First-principles data

- a single Co adatom on two layers of pseudomorphic Ni on Cu(100): transition-state theory on r2SCAN+rVV10 with PBEsol's prefactor (remark: not checked against measurements; the added element's arrangement is assumed; the prefactor is assumed, and may be tenfold off) adatom-surface atom exchange rate per path at 25 °C 0.00019 s⁻¹, adatom-surface atom exchange rate per path at 100 °C 0.36 s⁻¹, adatom-surface atom exchange rate per path at 250 °C 1900 s⁻¹, adatom-surface atom exchange rate per path at 400 °C 230000 s⁻¹